{"formula": "tetragonal TiW2Al2", "sg": "#127", "xc": "optB88-vdW", "volume [Å³ per atom]": 15.6}
{"formula": "tetragonal Mn6CoAl", "sg": "#123", "xc": "SevenNet-l3i5 (machine-learned potential)", "C44 [GPa]": 113.6, "polycrystalline Poisson's ratio ν (Hill average)": 0.263, "polycrystalline P-wave velocity [km/s]": 5.141, "transverse acoustic velocity vT in polycrystalline form [km/s]": 2.916, "Debye temperature ΘD from the average sound velocity [K]": 428.9}
{"formula": "tetragonal La2SmAg", "sg": "#139", "xc": "DFT (r2SCAN)", "remark": "not the ground state", "density of states N(E) averaged over approximately EF ± 0.2 eV [states/eV per atom]": 2.030, "spin polarisation of the electronic states near the Fermi level [%]": 51.16, "max. atomic spin moment ms [μ_B]": 5.798}
{"formula": "tetragonal AgCu2SbSe4", "sg": "#121", "xc": "DFT (PBEsol)", "lowest optical-branch frequency at the BZ center (negative for an imaginary mode) [1/cm]": 33.17}
{"formula": "FeC6Si2N6", "sg": "P-3m1", "xc": "SOGGA11", "harmonic mean of the directional hole effective masses [m_0]": 2.674}
{"formula": "tetragonal Zn2InSb2", "sg": "#139", "case": "-1.2% biaxial strain in the (110) plane", "xc": "DFT (r2SCAN)", "cell parameter a [Å]": 4.055, "c [Å]": 15.33, "mass density [g cm⁻³]": 6.447, "⟨dNN⟩ [Å]": 2.873, "shortest Sb–neighbor distance in the first coordination shell [Å]": 2.724, "longest Sb–neighbour distance in the first coordination sphere [Å]": 2.724}
{"formula": "triclinic SrCa5Ir2O12", "sg": "#1", "xc": "DFT (r2SCAN)", "formation energy [eV per atom]": -2.35}
{"formula": "orthorhombic NiCo2Ge2", "sg": "#51", "xc": "DFT (r2SCAN)", "density of states N(E) averaged over approximately EF ± 0.2 eV [states/eV per atom]": 0.634}
{"formula": "monoclinic TaRh", "sg": "#11", "xc": "DFT (r2SCAN)", "volume [Å³ per atom]": 15.8}
{"formula": "YRu4Si6", "sg": "I-42m", "case": "-4.5% uniaxial strain along [110]", "xc": "DFT (r2SCAN)", "mean strain normal to the load axis [%]": 1.435}
{"formula": "orthorhombic GeClF3", "sg": "#36", "case": "at 3 GPa", "xc": "HSE06+D3", "calculated band gap [eV]": 6.24}
{"formula": "orthorhombic BaCaZr2O6", "sg": "#38", "xc": "SevenNet-l3i5 (machine-learned potential)", "remark": "without LO-TO splitting", "highest-frequency Γ mode without LO–TO splitting [1/cm]": 738}
{"formula": "trigonal Cd2Hg2STe3", "sg": "#156", "xc": "DFT (r2SCAN)", "bulk elastic modulus [GPa]": 42}
{"formula": "monoclinic GaBiS", "sg": "#12", "case": "+1% biaxial strain in the (100) plane", "xc": "rev-vdW-DF2", "strain energy [meV per atom]": 0.662, "half-trace of the in-plane stress tensor (compression negative) [GPa]": 0.464}
{"formula": "tetragonal SmTi2AlN", "sg": "#123", "xc": "DFT (PBEsol)", "density of states N(E) averaged over approximately EF ± 0.2 eV [states/eV per atom]": 1.863, "spin polarisation of the electronic states near the Fermi level [%]": 58.84, "max. atomic spin moment ms [μ_B]": 5.268}
{"formula": "orthorhombic Pt2Co3Rh", "sg": "#25", "xc": "DFT (PBEsol)", "formation energy [eV per atom]": 0.01}